{"formula": "a-InZnO (In:Zn = 1:3)", "case": "O atom (neighbours Zn at 1.95 Å (which has 4 O), Zn at 2.13 Å (4 O), In at 2.18 Å (5 O), In at 2.30 Å (6 O); 2.21 Å from the defect) at an O vacancy (charge +2; the missing O was bonded to 1 In and 4 Zn; nearest metals Zn at 2.0 Å, Zn at 2.0 Å, In at 2.3 Å, Zn at 2.8 Å and Zn at 2.9 Å), broadening width 1 eV, energies corrected to reproduce the experimental peak in ZnO", "xc": "r²SCAN with half a core hole", "remark": "not checked against measurements; a learned potential made the glass", "peak cross-section of the O K-edge absorption (1st of 4 peaks) [Mb]": 1.32, "peak cross-section of the O K-edge absorption (2nd of 4 peaks) [Mb]": 1.05, "peak cross-section of the O K-edge absorption (3rd of 4 peaks) [Mb]": 0.63, "peak cross-section of the O K-edge absorption (4th of 4 peaks) [Mb]": 0.45}
{"formula": "the gas-phase reaction InMe2(vinyl) → InHMe2 + C2H2", "xc": "PBE0-D3(BJ)", "remark": "not checked against measurements", "activation enthalpy at 298 K (one step) [kJ/mol]": 215.6, "activation entropy at 298 K and 1 bar (one step) [J/(mol K)]": -12}
{"formula": "a-SiO₂ with an OH site density of 4.1 sites/nm²", "case": "reaction O-[C5H13O2Si]* + MoF6 → O-MoF5* + [C5H13O2Si]F at a full inhibitor layer of trimethoxy(propyl)silane (bound by Si(nPr)(OMe)3 + H* → SiC5H13O2* + CH4O; 2.8 per nm²), less one molecule per cell,, A = 1.45 nm², P = 10 Pa", "xc": "transition-state theory on r²SCAN+rVV10", "remark": "not checked against measurements; from a constrained structure, not a true saddle; one patch of a glass that a learned potential made; the separated products may be too high; the slab has a lower form; with estimated vibrations", "log10 of the net rate per site in s⁻¹, ignoring competing reactions (250 °C)": -11.6, "log10 of the net rate per site in s⁻¹, ignoring competing reactions (400 °C)": -9.1, "log10 of the net rate per site in s⁻¹, ignoring competing reactions (550 °C)": -7.5}
{"formula": "gaseous ZrCp2", "case": "name: bis(cyclopentadienyl)zirconium", "xc": "binary-encounter-Bethe (BEB) theory on Hartree-Fock orbitals with an ωB97M-V threshold", "remark": "not checked against measurements; Hartree-Fock's electronic state may differ from DFT's", "peak total electron-impact ionization cross section [Å²]": 27.7, "electron energy at the peak of the ionization cross section [eV]": 69}
{"formula": "3-atom Mo cluster on hydroxylated monoclinic HfO2(-111), with 2.3 terminal OH and 2.3 bridging OH per nm²", "case": "most stable 3D or vertical isomer", "xc": "r²SCAN+rVV10", "remark": "may include a change of the surface itself", "shortest Mo-Mo distance within the cluster [Å]": 2.15, "shortest distance to a surface O atom [Å]": 2.12, "net Bader charge on the cluster [e]": 0.56, "net Hirshfeld spin moment on the cluster [μB]": 0.1, "adhesion energy against the free cluster frozen in this shape (positive if bound) [eV]": 4.10}
{"formula": "AlCp adsorbed on Al-terminated θ-CuAl2(001)", "xc": "optB88-vdW//rev-vdW-DF2", "remark": "the same calculation in rev-vdW-DF2 missed its lab check on binding energies", "harmonic free energy of adsorption at 10 Pa (200 °C) [eV]": -0.09, "harmonic free energy of adsorption at 10 Pa (300 °C) [eV]": 0.15, "harmonic free energy of adsorption at 10 Pa (400 °C) [eV]": 0.38}
{"formula": "clean β-Si₃N₄(0001) surface", "case": "surface Si atom (bonded to 3 N, and to Cl of the adsorbate; 0.3 Å below the adsorbate-free surface's top heavy atom; Si-N 1.69 to 1.75 Å, Si-adsorbate Cl 2.17 Å) beside intact adsorbed AlCl3, 0.67 nm⁻² coverage", "xc": "PBEsol ΔSCF on r²SCAN+rVV10 geometries", "remark": "its lab check passed, but had no case like this; the surface is metastable, as it has a lower form; at best metastable, as a reacted form is lower", "core-level Si 2p3/2 binding energy (from the vacuum level of the adsorbate-free surface, calibrated to one measured line) [eV]": 107.97, "core-level Si 2p3/2 binding-energy shift (relative to the substrate's own line) [eV]": 1.24}
{"formula": "the reaction Ni(CO)3* → Ni(CO)2* + CO* on Ni/Si-terminated NiSi(010) (axes b < a < c)", "xc": "harmonic transition-state theory on r²SCAN+rVV10//rev-vdW-DF2", "remark": "the same calculation in rev-vdW-DF2 missed its lab check on barriers", "log10 of the forward rate constant in s⁻¹ (200 °C)": 11.4, "log10 of the forward rate constant in s⁻¹ (300 °C)": 11.7, "log10 of the forward rate constant in s⁻¹ (400 °C)": 11.9, "log10 of the backward rate constant in s⁻¹ (300 °C, per site at unit coverages)": 8.3}
{"formula": "the reaction SiClI3* → SiI3* + Cl* on Co/Si-terminated CoSi(100)", "xc": "harmonic transition-state theory on r²SCAN+rVV10//rev-vdW-DF2", "remark": "the same calculation in rev-vdW-DF2 missed its lab check on barriers; the slab's lower magnetic state isn't used", "log10 of the backward rate constant in s⁻¹ (300 °C, per site at unit coverages)": 0.0, "log10 of the reaction probability per collision from the gas (300 °C)": 0.0}
{"formula": "elemental silicon", "case": "pair made of the Li interstitial and a substitutional Al impurity (Liᵢ–Al(Si)), charge 0, atom: Si with 3 Si at 2.34 Å and 1 Al at 2.37 Å, 2.4 Å from the defect", "xc": "r²SCAN ΔSCF", "remark": "such values missed their lab check; one k-point can split like atoms by about 0.3 eV; the frozen core may make Si's shifts 10 to 20% too large", "core-level Si 2p binding-energy shift (relative to the perfect crystal) [eV]": -0.53, "initial-state part of the Si 2p shift (relative to the perfect crystal) [eV]": -0.53, "final-state (screening) part of the Si 2p shift (relative to the perfect crystal) [eV]": 0.00}
{"formula": "Ge(111), with one H on each top Ge atom", "case": "etch step (*Ge)SiH2F + H2O(g) → *GeH + SiH2F(OH)(g) (H2O breaking the last Si-Ge back bond), 1.25 nm² cell", "xc": "r²SCAN+rVV10", "remark": "this method missed its lab check on barriers", "activation barrier (from the adsorbed state) [eV]": 1.05, "transition-state energy (relative to the separated reactants) [eV]": 0.74, "reverse barrier (from the adsorbed products) [eV]": 1.68, "overall barrier (largest rise from any state to a later one, desorption included) [eV]": 1.05}
{"formula": "amorphous InGaZnO₄", "case": "O atom (neighbours Ga at 1.94 Å (which has 4 O), Zn at 1.98 Å (5 O), In at 2.16 Å (6 O), In at 2.17 Å (6 O); 2.43 Å from the defect) at interstitial H (charge -1; as H on metal; nearest metals Ga at 1.6 Å, Zn at 1.8 Å, Ga at 2.9 Å, In at 3.0 Å and Ga at 3.2 Å)", "xc": "HSE06 ΔSCF on r²SCAN geometries", "remark": "not checked against measurements; a learned potential made the glass; usually not the lowest form at this charge; without the cell's charged background, about 0.2 eV higher per unit of positive charge", "core-level O 1s binding-energy shift (relative to its element's mean in the defect-free film) [eV]": -0.11}
{"formula": "otherwise clean GaN(10-10)", "case": "loss peak (mostly the N-H stretch of NH bonded to three Ga) in the infrared difference spectrum (after less before, reacting groups only, field normal to the surface, 20 cm-1 line width) of the step H* + H* → H2(g) (at two bonded surface atoms (Ga-H and N-H)), A_cell = 1.3 nm²", "xc": "r²SCAN+rVV10", "remark": "not checked against measurements; the product may have lower forms", "infrared intensity lost (per cell, as that of one line of the same height) [km/mol]": 2.7}
{"formula": "a-InGaO (In:Ga = 3:1)", "case": "O atom (bonded to 3 In and 1 Ga; 2.91 Å from the defect) at an O vacancy holding two H (charge +2; as one H on metal and a hydroxyl; the missing O was bonded to 3 In; nearest metals In at 1.8 Å, In at 2.2 Å, In at 2.3 Å, In at 3.7 Å and In at 3.7 Å)", "xc": "LAK on r²SCAN geometries", "remark": "such values missed their lab check; a learned potential made the glass", "quadrupole coupling C_Q of ¹⁷O [MHz]": 3.02}
{"formula": "dimolybdenum nitride", "sg": "I4₁/amd, no. 141", "case": "aluminum atoms randomly occupying molybdenum lattice sites, 9% of Mo sites, equivalent to 6.2 per 100 total lattice sites, no thermal vibrations, isotropic average", "xc": "PBEsol + Kubo-Greenwood", "remark": "not checked against measurements; the perfect host distorts too; even the perfect host changes shape in PBEsol, so it may not keep this structure", "residual resistivity [μΩ cm]": 99.9, "residual resistivity per defect concentration [μΩ cm per % of sites]": 16}
{"formula": "O vacancy near an interface of the Hf₀.₅Zr₀.₅O₂/SiO₂/Si(001) stack", "case": "2.3 Å into the amorphous SiO2 from interface 3, the second interface of SiO2 with Hf0.5Zr0.5O2, at a site bonded to 2 Si, Fermi level at the VBM of Si, against O2 molecules", "xc": "HISS", "remark": "one site in one model; not converged with the cell's size; not checked against measurements", "formation energy (charge +1) [eV]": 6.85}
{"formula": "unsupported (111) nanosheet comprising 5 cationic layers of orthorhombic Pbcn-Hf₀.₅Zr₀.₅O₂", "case": "Miller indices referred to a 4.9 × 5.7 × 5.2 Å cell, alternating Hf and Zr planes, under +1.5% biaxial strain, clean surfaces", "xc": "LDA on r²SCAN+rVV10 geometries", "remark": "not checked against measurements", "surface energy (mean of both faces, relative to the equally strained crystal) [J/m²]": 1.49, "energy relative to the bulk monoclinic (P21/c) phase without strain [meV per cation]": 690.1, "energy of the equally strained crystal that it was cut from relative to the bulk monoclinic (P21/c) phase without strain [meV per cation]": 225.8, "magnitude of the difference between its faces' vacuum levels [eV]": 0.10}
{"formula": "In-Ga-Zn oxide (amorphous, 1:3:6 metal atomic ratio)", "case": "Zn atom (bonded to 4 O; 2.70 Å from the defect) at interstitial H (charge -1; as H on metal; nearest metals Zn at 1.7 Å, Zn at 1.7 Å, Ga at 2.6 Å, Zn at 2.7 Å and Ga at 3.0 Å)", "xc": "r²SCAN", "remark": "not checked against measurements; a learned potential made the glass; usually not the lowest form at this charge; without the cell's charged background, about 0.2 eV higher per unit of positive charge; with the core hole its sign may differ", "initial-state Zn 1s binding-energy shift (relative to its element's mean in the defect-free film) [eV]": 0.36, "initial-state Zn 1s binding-energy shift (relative to the same atom without the defect) [eV]": 0.00}
{"formula": "bond breaking in a free VI molecule to give neutral V and I atoms", "xc": "CCSD(T)//ωB97X-D3(BJ)", "remark": "not checked against measurements; includes a large, rough spin-orbit shift; a ground state's spin is unsure", "bond dissociation energy at 0 K [eV]": 2.79}
{"formula": "gaseous IrF⁺", "case": "cation of: iridium monofluoride", "xc": "ωB97M-V//ωB97X-D3(BJ)", "ground-state spin multiplicity": 4}
{"formula": "bare TiN(100) surface", "case": "Mo atom (in F5Mo; bonded to 5 F, and to N of the surface) of the adsorbed product of the step MoF6 → MoF5* + F*, 0.86 nm⁻² coverage", "xc": "r²SCAN on r²SCAN+rVV10 geometries", "remark": "the program warned about the relaxation's electronic state; may be in another magnetic state; the product may have lower forms", "Bader charge of Mo (ground state) [e]": 2.17, "Bader charge of Mo (with the core hole, counting its charge) [e]": 1.88, "local spin moment of Mo (ground state) [μB]": -0.01, "local spin moment of Mo (with the core hole) [μB]": 1.76, "adsorbate's gain of Bader electrons with the core hole (which overstates the charge transfer)": 1.15}
{"formula": "H interstitial in amorphous In-Ga-Zn-O (In:Ga:Zn = 2:2:1)", "case": "charge: -1, geometry: hydroxyl, O–Ga: 1.93 Å, O–In: 2.19 Å, H to next O: 1.62 Å", "xc": "r²SCAN", "remark": "a learned potential made the glass; this method's wavenumbers just missed their lab check", "harmonic O-H stretch wavenumber [cm-1]": 2993, "O-H bond length [Å]": 1.001, "Bader charge of H [e]": 0.62}
{"formula": "adsorbed layer of Al atoms on Pt(111)", "case": "lateral cell area: 1.29 nm²", "xc": "rev-vdW-DF2", "work function (7.0 per nm²) [eV]": 4.34, "mean Bader charge per adsorbate (7.0 per nm²) [e]": 1.33, "work function (9.3 per nm²) [eV]": 4.57, "mean Bader charge per adsorbate (9.3 per nm²) [e]": 1.15, "work function (11.7 per nm²) [eV]": 4.66, "mean Bader charge per adsorbate (11.7 per nm²) [e]": 1.04}
{"formula": "rutile TiO2", "sg": "P42/mnm", "case": "Cu on Ti's site, charge 0, spin 3/2, about C1 symmetry, nucleus: Cu with 6 O at 1.96 to 1.99 Å, part of the defect and with the most spin", "xc": "r²SCAN on HSE06 geometries", "remark": "transition-metal guests' couplings missed their lab check; a lower, rearranged state exists; the orbital term is left out, and may be large", "axial ⁶³Cu hyperfine coupling b (A∥ = a + 2b) [MHz]": -7.81}
{"formula": "Lu₅Ir₂", "sg": "C2/c, no. 15", "case": "r2SCAN-relaxed structure, b < c < a", "xc": "LAK + Boltzmann transport with a constant mean free path", "remark": "not checked against measurements", "transverse orbital magnetoresistance Δρ/ρ (averaged over three axes, with field times mean free path at 100 T nm) [%]": 3.5, "transverse orbital magnetoresistance Δρ/ρ (averaged over three axes, with field times mean free path at 1000 T nm) [%]": 73, "longitudinal orbital magnetoresistance Δρ/ρ (averaged over three axes, with field times mean free path at 100 T nm) [%]": 1.9, "longitudinal orbital magnetoresistance Δρ/ρ (averaged over three axes, with field times mean free path at 1000 T nm) [%]": 37}
{"formula": "the reaction NHNH* → 2 NH* on Ni(111)", "xc": "rev-vdW-DF2", "remark": "not checked against measurements", "reaction energy (each species adsorbed separately) [eV]": -1.81}
{"formula": "clean Mo(110)", "case": "reaction MoO2Cl2 → MoOCl2* + O* at a full inhibitor layer of N,N-dimethylaniline (bound by PhNMe2 → C8H10N* + ½ H2; 2.0 per nm²), slab cell with a surface area of 1.54 nm²", "xc": "r²SCAN+rVV10", "remark": "an unconfirmed saddle", "Bader charge of the reacting O atom at the transition state [e]": -1.15}
{"formula": "carbon-doped oxide (SiCOH) with two CH3 for every three Si (amorphous Si₂₇C₁₈O₄₅H₅₄ model)", "case": "reaction Si-O + HBr → Si-Br + H-O of one molecule with one Si-O bond, single typical site: bond length 1.61 Å, Si under attack with 4 O neighbors, departing O with 2 Si neighbors and a bond angle of 145°", "xc": "r²SCAN+rVV10", "remark": "barely checked against measurements; the glass is a bond-switching model; probably about 0.2 eV too low, to judge by coupled cluster on molecules", "transition-state energy (relative to the free gas and the empty glass) [eV]": 1.26, "activation barrier (from the molecule's lowest state beside the bond) [eV]": 1.69}
{"formula": "an isolated pair of neutral Si and Sb atoms", "case": "lowest electronic state found, head-on collision, by centre-of-mass energy", "xc": "scalar-relativistic Hartree-Fock", "remark": "not checked against measurements; the basis may hold a barely bound electron too tightly", "distance of closest approach (at 3000 eV) [Å]": 0.3739}
{"formula": "Rh₂Si", "sg": "Pnma, no. 62", "case": "r2SCAN-optimized geometry with lattice parameters b < a < c", "xc": "r²SCAN with spin–orbit coupling", "mean Fermi velocity [×10⁵ m/s]": 2.63}
{"formula": "gaseous Te(SH)2", "case": "name: bis(sulfanyl)tellurium", "xc": "ωB97X-D3(BJ)", "zero-point energy [eV]": 0.535, "lowest harmonic wavenumber [cm-1]": 137, "highest harmonic wavenumber [cm-1]": 2746}
{"formula": "gas-phase abstraction reaction of MoBr₄ with CH₃ to give MoBr₃ and CH₃Br", "xc": "PW6B95-D3(BJ)//ωB97X-D3(BJ)", "remark": "the same calculation in ωB97M-V missed its lab check on activation energies", "activation enthalpy at 298 K (from separated reactants, quartet path) [kJ/mol]": 14.0}